Relaxed structures from a DFT study of the reaction O-H* + O-Ta(NtBu)(NEt2)2* → (O)2Ta(NtBu)(NEt2)* + HNEt2 (later ligand exchange; following O-H* + Ta(NtBu)(NEt2)3 → O-Ta(NtBu)(NEt2)2* + HNEt2; the grafted Ta is bonded to one O of the surface) on amorphous Ta2O5 with 4.7 OH per nm²

They can include metastable forms and reference structures, such as a clean host or a free molecule. Learned potentials proposed many of the starting structures, and made any amorphous part.

A slab (C12H40N3O66Ta25), relaxed in r2SCAN+rVV10 with the first 49 atoms held:
146
Lattice="11.1278 0 0 -0.443 11.4116 0 0 0 30" pbc="T T F"
H 3.724 9.519 6
H 2.882 7.387 6.176
O 2.842 9.295 6.318
O 2.924 6.495 6.567
H 0.595 9.244 6.573
H 1.854 0.684 7.546
O 0.745 9.534 7.479
H 6.773 5.905 7.679
O 9.882 7.999 7.74
O 7.698 6.181 7.752
O 4.599 10.291 7.785
O 2.536 0.328 8.125
O 4.84 5.154 8.054
Ta 2.679 9.712 8.248
Ta 3.183 6.081 8.387
O 7.596 0.341 8.471
O 9.711 10.951 8.577
H 5.228 4.593 8.747
O 1.61 5.16 8.701
O 10.525 2.332 8.774
O 10.202 5.142 8.752
Ta 9.133 6.652 8.841
O 3.209 7.957 8.753
Ta 5.841 0.005 9.033
O 1.934 2.64 8.963
Ta 10.502 9.309 9.037
O 4.866 1.625 9.154
Ta 9.224 1.087 9.33
Ta 0.371 3.85 9.551
O 7.918 2.576 9.663
O 1.227 9.525 9.707
Ta 3.028 1.444 9.814
O 8.508 8.423 9.819
O 3.427 10.754 9.916
O -0.254 7.551 10.129
O 3.652 5.793 10.381
O 8.093 5.995 10.474
O 5.946 4.169 10.618
O 5.814 10.594 10.649
Ta 7.89 4.029 10.814
O 9.86 3.814 10.904
O 9.649 0.663 11.041
O 5.704 8.032 10.97
O 10.435 9.963 11.014
O 1.763 1.004 11.234
O 3.557 2.826 11.165
O 1.224 3.877 11.188
Ta 7.494 7.897 11.373
O 2.809 8.551 11.393
Ta 4.323 4.614 11.554
Ta 0.802 8.432 11.554
Ta 4.376 9.514 11.554
Ta -0.254 11.394 12.259
O -0.032 2.02 12.539
O 1.274 6.781 12.451
O 7.712 9.336 12.502
O 3.795 11.126 12.528
O 8.012 3.521 12.59
Ta 1.964 2.69 12.706
O 10.244 8.073 12.727
O 0.985 9.987 12.725
O 5.354 5.543 12.876
Ta 10.058 3.579 12.956
O 2.923 4.578 12.965
O 10.006 5.414 12.964
O 7.717 6.758 12.979
O 4.876 8.922 13.321
O 3.592 2.231 13.634
O 9.625 11.11 13.694
O 1.611 0.873 13.792
O 0.8 3.894 13.857
Ta 1.727 5.808 14.044
Ta 3.472 0.338 14.082
Ta 9.639 6.985 14.061
O 6.472 11.053 14.173
Ta 6.515 5.9 14.305
Ta 8.13 10.146 14.292
O 3.043 7.123 14.374
O 9.408 3.074 14.705
O 0.126 6.606 14.938
O 8.62 8.401 14.944
O 2.838 9.959 14.923
Ta 4.087 8.572 14.998
O 8.341 5.582 15.141
O 6.269 4.211 15.185
O 5.707 7.161 15.326
O 4.762 0.679 15.457
Ta 7.985 3.613 15.789
O 2.346 5.228 15.857
Ta 6.518 0.142 16.08
O 7.311 1.901 16.133
H 1.956 4.434 16.235
O 7.863 10.654 16.153
O 5.237 9.546 16.336
H 3.136 6.842 16.8
O 3.536 7.732 16.883
H 5.427 5.661 17.145
H 7.786 7.027 17.064
H 9.872 8.517 17.216
H 7.547 9.311 17.364
O 8.549 4.061 17.547
H 10.142 6.813 17.505
H 4.409 3.555 17.579
H 9.015 4.885 17.718
C 9.644 7.702 17.904
O 6.215 0.201 17.972
C 8.143 7.472 17.995
Ta 5.124 8.312 18.043
H 3.3 4.77 18.222
C 5.384 5.363 18.196
N 7.347 8.719 18.192
H 3.642 0.214 18.45
C 4.285 4.318 18.35
H 6.354 4.907 18.429
H 2.094 10.247 18.368
H 5.308 10.928 18.487
H 7.891 6.787 18.808
H 10.091 7.924 18.874
N 5.19 6.579 19
C 2.599 10.936 19.047
H 8.871 9.825 19.139
H 4.32 3.826 19.323
N 4.453 9.386 19.284
C 7.835 9.541 19.343
H 7.25 10.458 19.336
H 2.288 0.101 19.588
C 3.48 10.156 20.034
H 2.141 8.46 20.181
H 5.254 0.423 20.416
C 4.957 6.305 20.418
H 4.001 5.779 20.538
H 6.144 4.487 20.658
H 8.366 7.956 20.736
C 7.728 8.84 20.678
C 2.607 9.191 20.844
H 4.852 7.264 20.923
H 6.699 8.541 20.881
H 7.031 5.981 20.97
C 4.207 11.119 20.978
C 6.063 5.489 21.079
H 1.822 9.742 21.367
H 8.043 9.524 21.467
H 3.928 0.265 21.578
H 3.203 8.657 21.586
H 4.863 10.565 21.653
H 5.855 5.385 22.146

A slab (C12H40N3O66Ta25), relaxed in r2SCAN+rVV10 with the first 49 atoms held:
146
Lattice="11.1278 0 0 -0.443 11.4116 0 0 0 30" pbc="T T F"
H 3.724 9.519 6
H 2.882 7.387 6.176
O 2.842 9.295 6.318
O 2.924 6.495 6.567
H 0.595 9.244 6.573
H 1.854 0.684 7.546
O 0.745 9.534 7.479
H 6.773 5.905 7.679
O 9.882 7.999 7.74
O 7.698 6.181 7.752
O 4.599 10.292 7.785
O 2.536 0.328 8.125
O 4.84 5.154 8.054
Ta 2.679 9.712 8.248
Ta 3.183 6.081 8.387
O 7.596 0.341 8.471
O 9.711 10.951 8.577
H 5.228 4.592 8.747
O 1.61 5.16 8.701
O 10.525 2.332 8.774
O 10.202 5.142 8.752
Ta 9.133 6.652 8.841
O 3.209 7.957 8.753
Ta 5.841 0.005 9.033
O 1.934 2.64 8.963
Ta 10.502 9.309 9.037
O 4.866 1.625 9.154
Ta 9.224 1.087 9.33
Ta 0.372 3.85 9.551
O 7.918 2.576 9.663
O 1.227 9.526 9.707
Ta 3.028 1.444 9.814
O 8.508 8.423 9.819
O 3.427 10.754 9.916
O -0.254 7.551 10.128
O 3.652 5.792 10.381
O 8.093 5.994 10.474
O 5.946 4.169 10.618
O 5.814 10.594 10.649
Ta 7.89 4.029 10.814
O 9.86 3.814 10.904
O 9.649 0.663 11.041
O 5.704 8.032 10.97
O 10.435 9.963 11.014
O 1.763 1.004 11.234
O 3.557 2.826 11.165
O 1.224 3.877 11.188
Ta 7.494 7.897 11.373
O 2.809 8.551 11.393
Ta 0.806 8.428 11.546
Ta 4.327 4.611 11.553
Ta 4.376 9.512 11.605
Ta -0.206 11.406 12.215
O 1.214 6.769 12.418
O 7.7 9.415 12.46
O 3.759 11.2 12.513
O -0.043 2.032 12.563
O 8.007 3.511 12.587
Ta 1.951 2.718 12.717
O 10.187 8.1 12.698
O 0.991 9.981 12.727
O 5.376 5.493 12.899
Ta 10.036 3.592 12.98
O 2.921 4.595 12.959
O 9.968 5.431 12.989
O 7.686 6.823 12.994
O 4.826 9.002 13.338
O 3.571 2.278 13.681
O 9.708 11.114 13.697
O 1.626 0.87 13.762
O 0.793 3.921 13.845
Ta 1.745 5.837 14.022
Ta 3.471 0.369 14.082
Ta 9.648 7.019 14.073
O 3.092 7.132 14.208
Ta 8.2 10.159 14.15
O 6.716 11.313 14.244
Ta 6.488 5.949 14.337
O 9.397 3.177 14.751
O 0.144 6.686 14.916
O 8.651 8.488 14.956
O 2.895 10.059 15.018
O 8.339 5.689 15.143
Ta 4.004 8.527 15.13
O 6.287 4.317 15.327
O 5.678 7.261 15.269
O 4.838 0.778 15.45
O 2.265 5.31 15.849
H 0.068 1.637 15.892
Ta 8.035 3.784 15.9
Ta 6.538 0.35 16.065
O 5.419 9.684 16.124
H 2.282 2.75 16.224
O 7.992 10.728 16.177
O 7.372 2.028 16.265
H 1.685 4.769 16.401
H 6.11 9.084 16.432
H 0.772 0.181 16.609
H 3.009 6.85 16.702
C 0.229 1.105 16.83
O 3.357 7.764 16.756
H 8.38 10.239 16.908
H 2.985 1.398 17.127
H 10.379 0.841 17.241
C 2.382 2.306 17.217
H 8.923 7.308 17.286
O 8.559 4.263 17.61
H 0.869 7.233 17.569
C 1.015 1.974 17.819
H 2.933 3.007 17.849
H 10.103 8.528 17.782
O 6.319 0.123 17.968
N 0.271 3.187 18.085
C 9.289 7.89 18.133
H 5.411 10.783 18.342
H 1.701 5.918 18.377
C 0.975 6.716 18.529
H 8.474 8.528 18.49
Ta 10.145 4.257 18.786
H 9.212 1.651 18.911
N 10.844 6.07 18.891
H 1.813 0.305 18.962
C 1.221 1.208 19.134
C 9.747 6.972 19.26
H 2.482 8.031 19.276
H 7.644 2.23 19.492
H 0.259 0.915 19.558
H 8.888 6.36 19.581
C 1.496 7.684 19.582
H 0.856 8.563 19.687
C 8.55 1.699 19.785
H 1.742 1.835 19.861
H 8.271 0.671 20.018
H 10.029 7.557 20.144
N 9.663 3.722 20.647
H 1.576 7.197 20.557
C 9.233 2.364 20.967
H 10.08 1.75 21.304
H 10.082 5.559 21.549
H 8.529 2.414 21.81
H 1.024 4.185 21.752
C 10.017 4.504 21.829
C 0.207 4.084 22.471
H 9.203 4.42 22.563
H 0.178 3.047 22.808
H 0.429 4.711 23.337

A slab (C12H40N3O66Ta25), relaxed in r2SCAN+rVV10 with the first 49 atoms held:
146
Lattice="11.1278 0 0 -0.443 11.4116 0 0 0 30" pbc="T T F"
H 3.724 9.519 6
H 2.882 7.387 6.176
O 2.842 9.295 6.318
O 2.924 6.495 6.567
H 0.595 9.244 6.573
H 1.854 0.684 7.546
O 0.745 9.534 7.479
H 6.773 5.905 7.679
O 9.882 7.999 7.74
O 7.698 6.181 7.752
O 4.599 10.292 7.785
O 2.536 0.328 8.125
O 4.84 5.154 8.054
Ta 2.679 9.712 8.248
Ta 3.183 6.081 8.387
O 7.596 0.341 8.471
O 9.711 10.951 8.577
H 5.228 4.592 8.747
O 1.61 5.16 8.701
O 10.525 2.332 8.774
O 10.202 5.142 8.752
Ta 9.133 6.652 8.841
O 3.209 7.957 8.753
Ta 5.841 0.005 9.033
O 1.934 2.64 8.963
Ta 10.502 9.309 9.037
O 4.866 1.625 9.154
Ta 9.224 1.087 9.33
Ta 0.372 3.85 9.551
O 7.918 2.576 9.663
O 1.227 9.526 9.707
Ta 3.028 1.444 9.814
O 8.508 8.423 9.819
O 3.427 10.754 9.916
O -0.254 7.551 10.128
O 3.652 5.792 10.381
O 8.093 5.994 10.474
O 5.946 4.169 10.618
O 5.814 10.594 10.649
Ta 7.89 4.029 10.814
O 9.86 3.814 10.904
O 9.649 0.663 11.041
O 5.704 8.032 10.97
O 10.435 9.963 11.014
O 1.763 1.004 11.234
O 3.557 2.826 11.165
O 1.224 3.877 11.188
Ta 7.494 7.897 11.373
O 2.809 8.551 11.393
Ta 0.807 8.428 11.546
Ta 4.327 4.611 11.553
Ta 4.377 9.512 11.606
Ta -0.206 11.406 12.215
O 1.214 6.769 12.418
O 7.7 9.415 12.46
O 3.759 11.2 12.514
O -0.044 2.032 12.563
O 8.007 3.512 12.587
Ta 1.952 2.717 12.717
O 10.187 8.1 12.699
O 0.991 9.981 12.727
O 5.376 5.495 12.897
Ta 10.036 3.592 12.981
O 2.921 4.595 12.958
O 9.968 5.431 12.99
O 7.687 6.823 12.994
O 4.827 9.002 13.338
O 3.571 2.277 13.68
O 9.709 11.113 13.697
O 1.624 0.87 13.762
O 0.793 3.921 13.845
Ta 1.744 5.837 14.022
Ta 3.47 0.369 14.082
Ta 9.649 7.019 14.073
O 3.091 7.133 14.208
Ta 8.201 10.159 14.15
O 6.716 11.312 14.244
Ta 6.488 5.949 14.335
O 9.397 3.177 14.753
O 0.144 6.686 14.917
O 8.651 8.488 14.956
O 2.894 10.059 15.018
O 8.337 5.689 15.142
Ta 4.003 8.526 15.13
O 6.285 4.314 15.321
O 5.678 7.26 15.268
O 4.838 0.777 15.449
O 2.27 5.309 15.847
H 0.046 1.603 15.91
Ta 8.032 3.784 15.898
Ta 6.538 0.349 16.065
O 5.419 9.683 16.122
H 2.257 2.734 16.206
O 7.992 10.727 16.176
O 7.371 2.028 16.267
H 1.692 4.762 16.396
H 6.11 9.083 16.43
H 0.769 0.16 16.638
H 3.01 6.849 16.703
O 3.359 7.764 16.757
C 0.221 1.084 16.853
H 8.384 10.241 16.907
H 2.978 1.399 17.12
C 2.37 2.304 17.203
H 10.378 0.819 17.278
H 8.934 7.318 17.298
O 8.551 4.269 17.609
H 0.889 7.229 17.588
C 1.011 1.971 17.822
H 2.922 3.017 17.82
H 10.129 8.527 17.787
O 6.319 0.121 17.968
N 0.261 3.183 18.076
C 9.31 7.897 18.142
H 5.409 10.783 18.342
H 1.704 5.889 18.372
C 0.99 6.696 18.54
H 8.504 8.545 18.502
Ta 10.139 4.255 18.781
H 9.211 1.65 18.926
N 10.851 6.063 18.895
H 1.823 0.323 18.985
C 1.232 1.228 19.147
C 9.764 6.976 19.268
H 2.52 7.974 19.304
H 7.647 2.284 19.463
H 0.274 0.941 19.587
H 8.901 6.372 19.595
C 1.528 7.638 19.606
H 0.903 8.526 19.726
C 8.531 1.73 19.783
H 1.759 1.868 19.858
H 8.213 0.714 20.021
H 10.057 7.559 20.15
H 1.602 7.134 20.573
N 9.673 3.733 20.651
C 9.205 2.389 20.973
H 10.032 1.757 21.33
H 1.1 4.218 21.605
H 10.133 5.551 21.573
H 8.486 2.461 21.801
C 10.097 4.489 21.827
C 0.332 4.064 22.366
H 0.34 3.009 22.647
H 9.335 4.377 22.611
H 0.597 4.649 23.249

A slab (C8H29N2O66Ta25), relaxed in r2SCAN+rVV10 with the first 49 atoms held:
130
Lattice="11.1278 0 0 -0.443 11.4116 0 0 0 30" pbc="T T F"
H 3.724 9.519 6
H 2.882 7.387 6.176
O 2.842 9.295 6.318
O 2.924 6.495 6.567
H 0.595 9.244 6.573
H 1.854 0.684 7.546
O 0.745 9.534 7.479
H 6.773 5.905 7.679
O 9.882 7.999 7.74
O 7.698 6.181 7.752
O 4.599 10.292 7.785
O 2.536 0.328 8.125
O 4.84 5.154 8.054
Ta 2.679 9.712 8.248
Ta 3.183 6.081 8.387
O 7.596 0.341 8.471
O 9.711 10.951 8.577
H 5.228 4.592 8.747
O 1.61 5.16 8.701
O 10.525 2.332 8.774
O 10.202 5.142 8.752
Ta 9.133 6.652 8.841
O 3.209 7.957 8.753
Ta 5.841 0.005 9.033
O 1.934 2.64 8.963
Ta 10.502 9.309 9.037
O 4.866 1.625 9.154
Ta 9.224 1.087 9.33
Ta 0.372 3.85 9.551
O 7.918 2.576 9.663
O 1.227 9.526 9.707
Ta 3.028 1.444 9.814
O 8.508 8.423 9.819
O 3.427 10.754 9.916
O -0.254 7.551 10.128
O 3.652 5.792 10.381
O 8.093 5.994 10.474
O 5.946 4.169 10.618
O 5.814 10.594 10.649
Ta 7.89 4.029 10.814
O 9.86 3.814 10.904
O 9.649 0.663 11.041
O 5.704 8.032 10.97
O 10.435 9.963 11.014
O 1.763 1.004 11.234
O 3.557 2.826 11.165
O 1.224 3.877 11.188
Ta 7.494 7.897 11.373
O 2.809 8.551 11.393
Ta 4.332 4.605 11.553
Ta 0.802 8.43 11.565
Ta 4.376 9.513 11.612
Ta -0.199 11.398 12.216
O 1.191 6.832 12.546
O 7.691 9.415 12.474
O 3.799 11.218 12.529
O -0.019 2.009 12.553
O 8.01 3.521 12.571
Ta 1.967 2.698 12.723
O 10.188 8.13 12.721
O 1.005 9.988 12.721
Ta 10.072 3.601 12.909
O 5.385 5.421 12.933
O 9.974 5.442 12.933
O 2.918 4.613 12.98
O 7.672 6.824 13.001
O 4.82 8.989 13.338
O 3.599 2.32 13.685
O 9.733 11.092 13.703
O 1.684 0.879 13.78
O 0.779 3.901 13.825
Ta 9.601 7.011 14.047
Ta 3.552 0.408 14.111
Ta 1.784 5.804 14.079
Ta 8.208 10.168 14.161
O 3.097 7.138 14.312
O 6.787 11.396 14.274
Ta 6.479 5.896 14.384
O 9.379 3.051 14.624
O 8.642 8.482 14.966
O 2.967 10.102 15.023
O 8.361 5.666 15.055
O -0.022 6.459 15.06
Ta 4.057 8.546 15.166
O 5.684 7.241 15.295
O 4.926 0.852 15.465
O 6.392 4.347 15.472
Ta 8.256 3.792 15.894
O 1.983 5.288 15.892
Ta 6.634 0.436 16.112
H 0.833 2.802 16.101
O 5.514 9.725 16.071
O 8.061 10.774 16.187
O 7.506 2.093 16.435
H 6.196 9.139 16.424
H 0.379 0.499 16.783
O 3.383 7.921 16.84
H 8.472 10.333 16.936
H 2.204 2.186 16.986
Ta 0.338 5.147 17.023
H 2.914 7.082 16.957
C 1.153 2.486 17.11
O 9.525 4.414 17.07
H 10.415 8.749 17.44
C 0.293 1.298 17.523
H 1.042 8.989 17.469
H 10.371 1.591 17.597
O 6.351 0.118 17.975
N 1.06 3.633 18.013
C 0.156 8.871 18.095
N 0.399 6.477 18.173
H 5.461 10.766 18.346
H 3.742 3.162 18.391
H 0.605 0.9 18.49
H 0.026 9.775 18.694
H 3.406 4.851 18.778
C 0.295 7.643 19.005
C 3.267 3.823 19.118
H 2.435 7.884 19.247
C 1.78 3.518 19.27
H 9.287 7.394 19.269
H 1.642 2.512 19.685
C 10.179 7.505 19.89
C 1.55 7.773 19.874
H 1.33 4.221 19.974
H 3.784 3.697 20.072
H 10.262 6.621 20.525
H 1.67 6.886 20.499
H 10.058 8.384 20.528
H 1.471 8.646 20.526

A slab (C8H29N2O66Ta25), relaxed in r2SCAN+rVV10 with the first 49 atoms held:
130
Lattice="11.1278 0 0 -0.443 11.4116 0 0 0 30" pbc="T T F"
H 3.724 9.519 6
H 2.882 7.387 6.176
O 2.842 9.295 6.318
O 2.924 6.495 6.567
H 0.595 9.244 6.573
H 1.854 0.684 7.546
O 0.745 9.534 7.479
H 6.773 5.905 7.679
O 9.882 7.999 7.74
O 7.698 6.181 7.752
O 4.599 10.292 7.785
O 2.536 0.328 8.125
O 4.84 5.154 8.054
Ta 2.679 9.712 8.248
Ta 3.183 6.081 8.387
O 7.596 0.341 8.471
O 9.711 10.951 8.577
H 5.228 4.592 8.747
O 1.61 5.16 8.701
O 10.525 2.332 8.774
O 10.202 5.142 8.752
Ta 9.133 6.652 8.841
O 3.209 7.957 8.753
Ta 5.841 0.005 9.033
O 1.934 2.64 8.963
Ta 10.502 9.309 9.037
O 4.866 1.625 9.154
Ta 9.224 1.087 9.33
Ta 0.372 3.85 9.551
O 7.918 2.576 9.663
O 1.227 9.526 9.707
Ta 3.028 1.444 9.814
O 8.508 8.423 9.819
O 3.427 10.754 9.916
O -0.254 7.551 10.128
O 3.652 5.792 10.381
O 8.093 5.994 10.474
O 5.946 4.169 10.618
O 5.814 10.594 10.649
Ta 7.89 4.029 10.814
O 9.86 3.814 10.904
O 9.649 0.663 11.041
O 5.704 8.032 10.97
O 10.435 9.963 11.014
O 1.763 1.004 11.234
O 3.557 2.826 11.165
O 1.224 3.877 11.188
Ta 7.494 7.897 11.373
O 2.809 8.551 11.393
Ta 4.333 4.605 11.553
Ta 0.802 8.43 11.564
Ta 4.376 9.514 11.612
Ta -0.199 11.398 12.216
O 1.19 6.832 12.546
O 7.692 9.416 12.474
O 3.799 11.219 12.528
O -0.02 2.009 12.553
O 8.01 3.521 12.571
Ta 1.967 2.698 12.723
O 10.19 8.132 12.723
O 1.006 9.99 12.721
Ta 10.073 3.602 12.909
O 5.386 5.42 12.933
O 9.974 5.443 12.931
O 2.919 4.613 12.98
O 7.672 6.824 13.001
O 4.822 8.991 13.338
O 3.599 2.321 13.686
O 9.733 11.091 13.703
O 1.685 0.88 13.78
O 0.78 3.903 13.824
Ta 9.601 7.01 14.047
Ta 3.552 0.409 14.11
Ta 1.787 5.805 14.078
Ta 8.208 10.167 14.161
O 3.099 7.139 14.307
O 6.786 11.395 14.274
Ta 6.478 5.896 14.384
O 9.379 3.053 14.624
O 8.642 8.482 14.966
O 2.966 10.103 15.023
O 8.361 5.667 15.055
O -0.025 6.454 15.062
Ta 4.057 8.548 15.165
O 5.684 7.242 15.294
O 4.926 0.853 15.465
O 6.391 4.35 15.475
Ta 8.255 3.793 15.894
O 1.986 5.295 15.893
Ta 6.634 0.437 16.112
H 0.853 2.808 16.086
O 5.512 9.724 16.072
O 8.059 10.774 16.188
O 7.505 2.093 16.434
H 6.195 9.139 16.423
H 0.412 0.5 16.762
O 3.38 7.916 16.835
H 2.912 7.075 16.946
H 8.471 10.337 16.939
H 2.224 2.201 16.976
Ta 0.335 5.151 17.017
C 1.169 2.494 17.095
O 9.522 4.415 17.07
H 10.418 8.755 17.434
C 0.316 1.299 17.502
H 1.046 8.99 17.47
H 10.391 1.584 17.569
O 6.349 0.118 17.975
N 1.065 3.636 18.003
C 0.157 8.873 18.092
N 0.394 6.478 18.171
H 3.761 3.289 18.337
H 5.462 10.763 18.343
H 0.625 0.904 18.472
H 0.026 9.777 18.692
H 3.354 4.946 18.79
C 0.29 7.645 19.002
C 3.268 3.902 19.095
H 2.431 7.877 19.248
C 1.798 3.525 19.252
H 9.281 7.403 19.261
H 1.713 2.503 19.641
C 10.172 7.51 19.884
C 1.544 7.771 19.874
H 3.803 3.768 20.038
H 1.322 4.185 19.98
H 10.25 6.626 20.518
H 1.658 6.884 20.5
H 10.052 8.389 20.522
H 1.468 8.645 20.524

A slab (C8H29N2O66Ta25), relaxed in r2SCAN+rVV10 with the first 49 atoms held:
130
Lattice="11.1278 0 0 -0.443 11.4116 0 0 0 30" pbc="T T F"
H 3.724 9.519 6
H 2.882 7.387 6.176
O 2.842 9.295 6.318
O 2.924 6.495 6.567
H 0.595 9.244 6.573
H 1.854 0.684 7.546
O 0.745 9.534 7.479
H 6.773 5.905 7.679
O 9.882 7.999 7.74
O 7.698 6.181 7.752
O 4.599 10.292 7.785
O 2.536 0.328 8.125
O 4.84 5.154 8.054
Ta 2.679 9.712 8.248
Ta 3.183 6.081 8.387
O 7.596 0.341 8.471
O 9.711 10.951 8.577
H 5.228 4.592 8.747
O 1.61 5.16 8.701
O 10.525 2.332 8.774
O 10.202 5.142 8.752
Ta 9.133 6.652 8.841
O 3.209 7.957 8.753
Ta 5.841 0.005 9.033
O 1.934 2.64 8.963
Ta 10.502 9.309 9.037
O 4.866 1.625 9.154
Ta 9.224 1.087 9.33
Ta 0.372 3.85 9.551
O 7.918 2.576 9.663
O 1.227 9.526 9.707
Ta 3.028 1.444 9.814
O 8.508 8.423 9.819
O 3.427 10.754 9.916
O -0.254 7.551 10.128
O 3.652 5.792 10.381
O 8.093 5.994 10.474
O 5.946 4.169 10.618
O 5.814 10.594 10.649
Ta 7.89 4.029 10.814
O 9.86 3.814 10.904
O 9.649 0.663 11.041
O 5.704 8.032 10.97
O 10.435 9.963 11.014
O 1.763 1.004 11.234
O 3.557 2.826 11.165
O 1.224 3.877 11.188
Ta 7.494 7.897 11.373
O 2.809 8.551 11.393
Ta 4.332 4.605 11.554
Ta 0.802 8.431 11.565
Ta 4.377 9.514 11.612
Ta -0.197 11.399 12.214
O 7.692 9.418 12.47
O 3.803 11.222 12.527
O -0.019 2.009 12.555
O 8.011 3.52 12.57
O 1.193 6.835 12.554
Ta 1.969 2.7 12.724
O 10.19 8.133 12.722
O 1.007 9.99 12.72
Ta 10.073 3.602 12.908
O 5.385 5.421 12.934
O 9.972 5.445 12.925
O 2.918 4.618 12.981
O 7.669 6.823 12.999
O 4.819 8.99 13.338
O 3.602 2.327 13.685
O 9.74 11.09 13.704
O 1.69 0.884 13.78
O 0.78 3.905 13.823
Ta 9.599 7.008 14.042
Ta 3.56 0.414 14.11
Ta 1.783 5.806 14.085
Ta 8.211 10.168 14.158
O 3.095 7.141 14.323
O 6.794 11.4 14.271
Ta 6.476 5.897 14.386
O 9.381 3.059 14.626
O 8.636 8.479 14.959
O 2.97 10.109 15.021
O 8.359 5.669 15.053
O -0.029 6.447 15.06
Ta 4.058 8.552 15.169
O 5.68 7.241 15.297
O 4.937 0.854 15.461
O 6.393 4.35 15.476
Ta 8.258 3.799 15.896
O 1.979 5.298 15.904
Ta 6.644 0.44 16.11
H 0.74 2.919 16.081
O 5.522 9.727 16.064
O 8.069 10.774 16.183
O 7.513 2.096 16.437
H 6.203 9.14 16.415
H 0.26 0.618 16.588
O 3.383 7.946 16.849
H 2.137 2.261 16.896
H 8.485 10.332 16.929
Ta 0.339 5.171 17.038
H 2.911 7.112 16.985
C 1.086 2.548 17.063
O 9.527 4.429 17.068
H 10.231 8.655 17.085
H 0.835 9.025 17.161
C 0.242 1.33 17.416
H 10.332 1.618 17.602
C -0.072 8.909 17.758
O 6.365 0.114 17.973
N 1.032 3.641 18.037
N 0.332 6.565 18.116
H -0.289 9.863 18.247
H 0.626 0.828 18.305
H 5.486 10.754 18.34
C 0.105 7.806 18.809
H 9.109 7.424 18.992
H 2.207 8.217 19.127
H 2.58 2.83 19.162
C 1.599 3.302 19.327
C 9.951 7.676 19.64
C 1.291 8.145 19.716
H 0.972 2.546 19.817
H 2.409 5.245 19.796
C 1.754 4.496 20.242
H 9.73 8.611 20.161
H 1.12 9.103 20.212
H 0.789 4.968 20.43
H 10.056 6.883 20.382
H 1.422 7.381 20.482
H 2.18 4.18 21.196

A slab (C8H29N2O66Ta25), relaxed in r2SCAN+rVV10 with the first 49 atoms held:
130
Lattice="11.1278 0 0 -0.443 11.4116 0 0 0 30" pbc="T T F"
H 3.724 9.519 6
H 2.882 7.387 6.176
O 2.842 9.295 6.318
O 2.924 6.495 6.567
H 0.595 9.244 6.573
H 1.854 0.684 7.546
O 0.745 9.534 7.479
H 6.773 5.905 7.679
O 9.882 7.999 7.74
O 7.698 6.181 7.752
O 4.599 10.292 7.785
O 2.536 0.328 8.125
O 4.84 5.154 8.054
Ta 2.679 9.712 8.248
Ta 3.183 6.081 8.387
O 7.596 0.341 8.471
O 9.711 10.951 8.577
H 5.228 4.592 8.747
O 1.61 5.16 8.701
O 10.525 2.332 8.774
O 10.202 5.142 8.752
Ta 9.133 6.652 8.841
O 3.209 7.957 8.753
Ta 5.841 0.005 9.033
O 1.934 2.64 8.963
Ta 10.502 9.309 9.037
O 4.866 1.625 9.154
Ta 9.224 1.087 9.33
Ta 0.372 3.85 9.551
O 7.918 2.576 9.663
O 1.227 9.526 9.707
Ta 3.028 1.444 9.814
O 8.508 8.423 9.819
O 3.427 10.754 9.916
O -0.254 7.551 10.128
O 3.652 5.792 10.381
O 8.093 5.994 10.474
O 5.946 4.169 10.618
O 5.814 10.594 10.649
Ta 7.89 4.029 10.814
O 9.86 3.814 10.904
O 9.649 0.663 11.041
O 5.704 8.032 10.97
O 10.435 9.963 11.014
O 1.763 1.004 11.234
O 3.557 2.826 11.165
O 1.224 3.877 11.188
Ta 7.494 7.897 11.373
O 2.809 8.551 11.393
Ta 4.333 4.605 11.553
Ta 0.802 8.43 11.564
Ta 4.376 9.514 11.611
Ta -0.199 11.398 12.216
O 1.191 6.831 12.545
O 7.692 9.416 12.474
O 3.799 11.219 12.528
O -0.02 2.009 12.553
O 8.01 3.522 12.571
Ta 1.967 2.698 12.723
O 10.191 8.131 12.724
O 1.006 9.989 12.721
Ta 10.073 3.602 12.908
O 5.386 5.42 12.933
O 9.974 5.444 12.932
O 2.918 4.613 12.979
O 7.672 6.824 13.001
O 4.821 8.99 13.338
O 3.599 2.321 13.685
O 9.734 11.091 13.704
O 1.685 0.88 13.78
O 0.779 3.903 13.823
Ta 9.603 7.01 14.049
Ta 3.552 0.409 14.11
Ta 1.787 5.805 14.078
Ta 8.209 10.167 14.161
O 3.099 7.139 14.309
O 6.786 11.395 14.275
Ta 6.479 5.897 14.384
O 9.379 3.054 14.624
O 8.643 8.482 14.967
O 2.967 10.103 15.022
O 8.362 5.667 15.055
O -0.021 6.456 15.063
Ta 4.058 8.548 15.165
O 5.684 7.243 15.294
O 4.926 0.853 15.466
O 6.393 4.35 15.475
Ta 8.256 3.794 15.895
O 1.988 5.287 15.89
Ta 6.634 0.438 16.111
H 0.804 2.805 16.072
O 5.513 9.725 16.072
O 8.06 10.775 16.187
O 7.505 2.094 16.433
H 6.196 9.14 16.421
H 0.384 0.494 16.717
O 3.38 7.92 16.836
H 2.203 2.195 16.914
H 8.47 10.339 16.939
Ta 0.343 5.139 17.019
H 2.912 7.08 16.951
C 1.15 2.48 17.068
O 9.525 4.415 17.071
C 0.315 1.274 17.48
H 10.409 8.739 17.523
H 1.036 8.982 17.52
H 10.394 1.556 17.594
O 6.35 0.119 17.975
N 1.064 3.612 17.99
N 0.415 6.455 18.184
C 0.163 8.849 18.162
H 5.463 10.763 18.342
H 0.662 0.855 18.426
H 3.745 3.072 18.363
H 3.44 4.772 18.729
H 0.043 9.741 18.782
C 0.325 7.603 19.042
C 3.283 3.751 19.082
C 1.79 3.477 19.241
H 2.469 7.848 19.245
H 9.324 7.343 19.348
H 1.634 2.473 19.654
H 1.358 4.186 19.95
C 1.597 7.719 19.887
H 3.797 3.628 20.038
C 10.229 7.442 19.951
H 1.733 6.818 20.489
H 10.328 6.544 20.564
H 10.12 8.306 20.611
H 1.529 8.577 20.561
